SrLa2TeO7 (space group Cmcm) | hybrid DFT (HSE06) | net moment: 0.00 μB/atom
CsTbTeCl$_{2}$ (space group P4/mbm) | r2SCAN+rVV10 | mean electron mass: 0.47 m_e